{"formula": "bilayer GeI2 in antiparallel alignment as it slides from the AbC AcB to the AbC BaC configuration", "case": "site letters run upward through the stack, cations lowercase and anions uppercase", "xc": "HSE06-D3(BJ) on r2SCAN+rVV10 geometries", "remark": "not checked against measurements", "Δ(V_vac,top − V_vac,bottom) [mV]": -10.3, "switchable 2D polarization (half the absolute change in out-of-plane dipole moment per unit area) [pC/m]": 0.045}
{"formula": "antiparallel bilayer of Sb2Te3 sliding from AbCaB CbAcB to AbCaB AcBaC stacking", "case": "site letters run upward through the stack, cations lowercase and anions uppercase", "xc": "HSE06-D3(BJ) on r2SCAN+rVV10 geometries", "remark": "not checked against measurements", "Δ(V_vac,top − V_vac,bottom) [mV]": -86.6, "switchable 2D polarization (half the absolute change in out-of-plane dipole moment per unit area) [pC/m]": 0.383}
{"formula": "antiparallel bilayer of H-WTe2 on HfS2 sliding from AbC AcA to AbC BaB stacking", "case": "anion positions in capital letters, lowest plane first, strained to remove the lattice mismatch", "xc": "r2SCAN+rVV10", "remark": "not checked against measurements; rough, as the gap is nearly or fully closed", "Δ(V_vac,top − V_vac,bottom) [mV]": 1.2, "switchable 2D polarization (half the absolute change in out-of-plane dipole moment per unit area) [pC/m]": 0.005, "interlayer binding energy (in AbC AcA stacking) [meV/Å²]": 20.00, "sliding barrier (out of AbC AcA stacking) [meV per unit cell]": 29.76, "sliding barrier per area (out of AbC AcA stacking) [meV/Å²]": 2.678, "activation energy for interlayer sliding from AbC BaB stacking [meV per unit cell]": 3.00}
{"formula": "a bilayer of SnSSe (S-Sn-Se from the bottom) on ZrS2 sliding from AbC AbC to AbC BcA stacking", "case": "sites lettered from the bottom, anions in capitals, strained to a common lattice", "xc": "HSE06-D3(BJ) on r2SCAN+rVV10 geometries", "remark": "not checked against measurements", "Δ(V_vac,top − V_vac,bottom) [mV]": -5.5, "switchable 2D polarization (half the absolute change in out-of-plane dipole moment per unit area) [pC/m]": 0.024}